Calculated properties

* thermal ALD of NiSi on Ni/Si-terminated NiSi(010) (axes b < a < c) from Ni(PF3)4, then SiH4, doses: 10 Pa for 2 s then 100 Pa for 10 s, with 5 s purges: a mean-field microkinetic model on r2SCAN+rVV10//rev-vdW-DF2 (worse than guessing on published processes) (remark: this model missed its lab check; no growth of NiSi; that may be false, as this functional puts deposition too far uphill) net Ni growth per cycle (400 °C) 0.00 atoms/nm², net Si growth per cycle (400 °C) 0.00 atoms/nm²
* thermal ALD of NiSi2 on Si-terminated NiSi2(111) from Ni(EtCp)2, then SiCl4, then H2, doses: 10 Pa for 2 s then 100 Pa for 10 s then 100 Pa for 10 s, with 5 s purges: a mean-field microkinetic model on r2SCAN+rVV10//rev-vdW-DF2 (worse than guessing on published processes) (remark: this model missed its lab check; growth from the precursor alone may be false; the model has no sink for the precursor's carbon, so any that stays limits growth; saturation is unsure, as dense layers rebuild the surface; unlimited, CVD-like growth from an endless supply of gas, off the film's composition, with solid C favoured) net Ni growth per cycle (300 °C) 1.2 atoms/nm², net Si growth per cycle (300 °C) 0.00 atoms/nm², net Ni growth per cycle (400 °C) 21 atoms/nm², net Si growth per cycle (400 °C) 0.10 atoms/nm²
* thermal ALD of Ni on Ni(111) using Ni(CH2CHCH2)Cp followed by O3, doses: 10 Pa for 2 s then 100 Pa for 10 s, with 5 s purges: a mean-field microkinetic model on r2SCAN+rVV10//rev-vdW-DF2 (worse than guessing on published processes) (remark: this model missed its lab check; the growth of metal is probably false, as such processes give oxides; the model has no sink for the precursor's carbon, so any that stays limits growth; saturation is unsure, as dense layers rebuild the surface; no growth of Ni, with solid C favoured; that may be false, as this functional puts deposition too far uphill) net Ni growth per cycle (100 °C) 0.00 atoms/nm²